Simulation summary

Calculations on CaSn2Te3(11-20) (space group #164) (6.7 Å film) with PBEsol (remark: doubtful: the gap is so narrow that the bands may be crossed or inverted) yield a theoretical band-gap energy of 0.09 eV. With r2SCAN, we obtain for ScNb2O6 (space group #14) a volume per atom of 11.9 Å³/atom. With LDA, we obtain for Ge2N2O (space group #36) a theoretical widest gap in the density of states around E_F of 2.818 eV and a theoretical electronic gap between occupied and empty levels of 2.818 eV. Calculations on the (100) surface of FeRhNi2 (space group I4/mmm) (8.9 Å film) with LDA yield a DOS within ~0.2 eV of E_F of 1.298 states/eV per atom, a spin polarisation of the electronic states near the Fermi level of -21.45 % and a largest single-site spin moment (m_max) of 3.000 Bohr magnetons. With r2SCAN, we obtain for a neutral Zr-on-Sb antisite (ZrSb) in Sc3ZrSb2 (space group #115) (24-atom cell) a DOS within ~0.4 eV of E_F of 0.835 states/eV per atom. Calculations on AuAg3In(11-20) (space group #160) (8.9 Å film) with PBEsol yield a surface energy per unit area of 0.87 J/m^2. Calculations on P substituting for O (PO) in perovskite strontium ferrate(IV) (1 in 24) with r2SCAN (remark: doubtful) yield a spin polarisation of the electronic states near the Fermi level of -15.69 % and a net spin magnetization integrated over the cell of 34.77 Bohr magnetons. Calculations on AlBNP(11-20) (space group #156) (9.5 Å film) with LDA yield a theoretical direct gap E_g,dir of 1.633 eV. Calculations on Co4In3Sn4Pb (space group #38) with SevenNet-l3i5 (machine-learned potential) yield a ΔE_f of -0.04 eV atom⁻¹. With PBEsol, we obtain for Pb5SSe2Te2(110) (space group #107) (8.8 Å film) an EA of 3.94 eV. Calculations on Ca2TaPt3Ge4 (space group #21) with HSE06 yield a DOS within ~0.4 eV of E_F of 0.302 states/eV per atom. With r2SCAN+SOC, we obtain for δ-Pd2Al3 (space group P-3m1) a DOS within ~0.4 eV of E_F of 0.221 states/eV per atom. With HSE06, we obtain for Se substituting for B in Rh2NiInB (space group P2/m) (1 in 6) a DOS within ~0.4 eV of E_F of 0.294 states/eV per atom. Calculations on BeZn3Te3S (space group #160) with SCAN+rVV10 (remark: doubtful: the cell isn't fully relaxed) yield a ΔE_f of -0.53 eV atom⁻¹. Calculations on BaCu2Al(10-10) (space group #166) (3.7 Å film) with HSEsol yield a DOS within ~0.2 eV of E_F of 0.506 states/eV per atom. With TASK, we obtain for Re substituting for Sr (ReSr) in tetragonal STO (space group #140) (1 in 8) (remark: doubtful) a net spin magnetization integrated over the cell of 5 Bohr magnetons. With AM05, we obtain for Sb substituting for Te (SbTe) in Mg2SiTe4 (space group #121) (1 in 20) (remark: doubtful: it includes the strain energy of another functional's geometry) an energy of substitution of 1.59 eV. With HSE06, we obtain for ZrPo(10-10) (space group #194) (9.8 Å film) a DOS within ~0.2 eV of E_F of 0.447 states/eV per atom. Calculations on GeSi3(001) (space group #59) (16.4 Å film, hydrogen-capped) with EV93 yield an EA of 3.38 eV. Calculations on Ta2WMn(110) (space group #225) (6.6 Å film) with PBEsol yield a work function of 4.80 eV. Calculations on S substituting for C (SC) in TiNb3CN3 (space group #221) (1 in 4) with AM05 yield a DOS within ~0.4 eV of E_F of 0.423 states/eV per atom. With MS-B86bl, we obtain for a neutral Sc-on-Zn antisite (ScZn) in ScCuZnAl (space group #216) (32-atom cell) a DOS within ~0.4 eV of E_F of 0.381 states/eV per atom. Calculations on ThPd2Ge2(100) (space group #139) (4.3 Å film) with PBEsol yield a work function of 4.42 eV. With r2SCAN+rVV10, we obtain for a neutral Co-on-Ge antisite (CoGe) in Co8Ge3Si5 (space group #146) (64-atom cell) (remark: doubtful: the moment doesn't fit the electron count, so bands are partly filled on this k-mesh) a theoretical electronic gap between occupied and empty levels of 0.000 eV.